{"compound": "NH2 on O-precovered Ru(0001) (13.8 O/nm²)", "system": "A = 1.02 nm²", "method": "rev-vdW-DF2", "remark": "the layer rearranges into a higher form than its reference, and a lower one may exist", "shortest N–Ru bond length between adsorbate and surface [angstrom]": 2.05, "internal N-H bond length of the adsorbate [angstrom]": 1.03}